rSCAN gives Pb2FeCoO6 (Fm-3m) a magnetic moment of 0.6 μB per atom.
PBE predicts that orthorhombic Co2MnNi (Pmma) (+1% [010] uniaxial strain) (remark: doubtful) has a magnetic moment of 1.3 μB per atom.
vdW-DF-C09 gives IrV2NbO8 (C2/m) a magnetic moment of 0.1 μB per atom.
optB86b-vdW predicts that a two-dimensional (2D) nanosheet of NbS4V (strained +2% along both in-plane axes) has a magnetic moment of 0.2 μB per atom.
optB86b-vdW predicts that hexagonal FeNbSe2Te2 (P-6m2) has a magnetic moment of 0.3 μB per atom.
LDA (VWN) gives MnFe2Co (C2/m) a magnetic moment of 2.0 μB per atom.
r2SCAN gives tetragonal Al8Fe4Gd (I4/mmm) (under biaxial strain of -2.4% in the (001) plane) a magnetic moment of 1.0 μB per atom.
HSEsol predicts that rhombohedral ordered MnS0.5Se0.5 (R-3m) (FM spin arrangement) has a magnetic moment of 2.5 μB per atom.